Q: What does LDA give for Heusler MnCo2Si [Fm-3m]?
A: The D(E) averaged from about 0.2 eV below to about 0.2 eV above EF is 0.288 states/eV per atom, the average Fermi velocity is 5.389 10⁵ m/s, the DOS spin polarization near EF is 97.24 % and the highest spin moment of any atom is 3.140 μB.
Measurements on MnCo2Si (Fm-3m) find an ordered moment of 3.57 μB (Heusler, for Mn).

Q: What does GGA-PBE give for PdAg₃ [I4/mmm] (ε_[001] = +3%, uniaxial)?
A: The average Poisson strain is -1.217 %.

Q: What does PBE+D3(BJ) give for Ga₃As₂Sb [P3m1]?
A: The ΔHf is -0.22 eV per atom.

Task: estimate the GGA-PBEsol result for rocksalt strontium oxide [Fm3̄m].
Answer: orientationally averaged effective hole mass (harmonic average) 0.822 m_e